Computed values

Calculations on ruthenium-99 Mössbauer spectra of Rh4RuY5 [P4/mmm, #123] with r2SCAN meta-GGA yield an isomer shift at Ru nuclei with respect to a metallic Ru absorber of -0.18 mm/s, a Ru Mössbauer quadrupole coupling constant e²qQ of 0.22 mm/s, an electric field gradient V_zz at Ru of 2.80 ×10²¹ V/m² and an EFG asymmetry (Ru) of 0.00.

Calculations on Al3Sc2Zn3 [Pmmm, #47] with r2SCAN meta-GGA yield an ε″ (interband, 3 eV) of 14 and an ε″ (interband, 5 eV) of 12.

Calculations on AlNbRh [P63/mmc, #194] with r2SCAN meta-GGA yield a bulk modulus of 196 GPa.

Calculations on type-II clathrate Ge [Fd-3m, #227] with HSE06 hybrid DFT yield a theoretical energy band gap of 1.42 eV.

Calculations on PtY3Zn3 [Imm2, #44] with r2SCAN meta-GGA yield an Y 4d electron count per atom (filled states) of 2.3, an occupied Y 4d band centre relative to E_F of -1.90 eV, a Pt 5d electron count per atom (filled states) of 9.1, an occupied Pt 5d band centre relative to E_F of -3.57 eV, a Zn 3d electron count per atom (filled states) of 9.9 and an occupied Zn 3d band centre relative to E_F of -7.33 eV.

Calculations on Ag6Au5 [C2/m, #12] with r2SCAN meta-GGA yield an absorption cross section per unit volume of a small sphere in water from 400 to 700 nm of 34 μm²/μm³ and an absorption cross section per unit volume of a small sphere in water from 700 to 1350 nm of 2.2 μm²/μm³.

With r²SCAN+SOC, we obtain for Rb2Li14Sn3O14 [Immm] a SOC-induced valence-band spin splitting of 0.00 meV, a VB spin-splitting coefficient α of 0.00 eV Å, a spin splitting Δ_CB of 0.00 meV and a SOC-induced spin-splitting parameter α (conduction band) of 0.00 eV Å.

Calculations on C6H6NO8PrS [P-1, #2] with r²SCAN+rVV10 yield a stiffness coefficient c11 of 88.9 GPa, a stiffness coefficient c12 of 17.0 GPa, a stiffness coefficient c13 of 19.9 GPa, a stiffness coefficient c22 of 90.8 GPa, a stiffness coefficient c23 of 21.8 GPa and a stiffness coefficient c33 of 116 GPa.

Calculations on Zr4Nb2C3Sb3 [C2/c] with r2SCAN meta-GGA yield a maximum ρλ over the transport axes of 24.3 ×10⁻¹⁶ Ω m².

Calculations on ruthenium-99 Mössbauer spectra of CGdRu2Si [Cmcm, #63] with r2SCAN meta-GGA yield an isomer shift at Ru nuclei with respect to a metallic Ru absorber of -0.12 mm/s, a Ru Mössbauer quadrupole coupling constant e²qQ of -0.63 mm/s, an electric field gradient V_zz at Ru of -8.12 ×10²¹ V/m² and an EFG asymmetry (Ru) of 0.48.

Calculations on MgSSc2 [R3m, #160] with r2SCAN meta-GGA yield a mean atomic volume of 21.9 Å³/atom.

With r²SCAN+rVV10, we obtain for K3PaTe8 [I-42m, #121] a K 3p electron count per atom (filled states) of 6.0, a centroid of the occupied K 3p PDOS (E_VBM = 0) of -14.38 eV, a Pa 6d electron count per atom (filled states) of 3.0, a Pa 5f electron count per atom (filled states) of 1.8, a centroid of the occupied Pa 5f PDOS (E_VBM = 0) of -1.33 eV and a Te 5s electron count per atom (filled states) of 1.8.